Computed values

Formula & Symmetry & Theory & Result \\
\hline
Ca2AgAu3Zn4 & P-4m2 & r²SCAN & imaginary part of the interband dielectric function at 0.5 eV 113; imaginary part of the interband dielectric function at 0.75 eV 71; imaginary part of the interband dielectric function at 1 eV 42; imaginary part of the interband dielectric function at 1.25 eV 25; imaginary part of the interband dielectric function at 1.5 eV 20; imaginary part of the interband dielectric function at 2 eV 9.2 \\
Sc3Cu4Sn2 & P-62m & r²SCAN & avg. Bader vol. (Sc) 12.0 Å^3; avg. Bader vol. (Cu) 16.8 Å^3; avg. Bader vol. (Sn) 28.6 Å^3 \\
Mg2Zr3Rh3 & P63/mcm & r²SCAN & atomic volume 18.1 Å^3/atom \\
BaMgZn2Ga2 & P-3m1 & r²SCAN & B_0 52 GPa \\
BaCuAg & P-6m2 & r²SCAN & electric field gradient (EFG) V_zz at barium nuclei -3.65 ×10²¹ V/m²; electric field gradient asymmetry η at the barium nucleus 0.00; Ba NQCC (absolute value) 20.8 MHz; highest-frequency Ba NQR line 10.4 MHz; electric field gradient (EFG) V_zz at copper nuclei 4.64 ×10²¹ V/m²; electric field gradient asymmetry η at the copper nucleus 0.00 \\
CaLaAuSe3 & P21/m & r²SCAN+rVV10 & atomic volume 26.2 Å^3/atom \\
vanadium monoxide & Pmmn & r²SCAN+U & electron density-of-states effective mass 1.6 m₀; effective density of states in the conduction band at 300 K 5.2e+19 per cm³; splitting between the lowest CB and the next like-spin CB 0.06 eV; m_h* 4.2 m₀; m_h* (DOS) 12 m₀; N_v at 300 K 1e+21 per cm³ \\
Rb3CePu2Se6 & C2/m & r²SCAN+rVV10 & net spin moment 0.92 μB per atom \\
Sc2CuSi2 & C2/m & r²SCAN & density of states at the Fermi energy 0.55 per eV per atom \\
LaSnGe & Cmcm & r²SCAN & density of states at the Fermi energy 0.46 per eV per atom \\
La6Ge2SbSe3 & C2/m & r²SCAN+rVV10 & plasma frequency ω_p 2.61 eV; square root of the mean-square Fermi velocity 5.84 ×10⁵ m/s; ρ_0λ product 42.9 ×10⁻¹⁶ Ω m²; ħω_p,min 2.32 eV; maximum plasma frequency 2.81 eV; ρ × λ (best axis) 37.5 ×10⁻¹⁶ Ω m² \\
Li3VCl6 & C2 & r²SCAN+U & m_e* 12.00 m₀ \\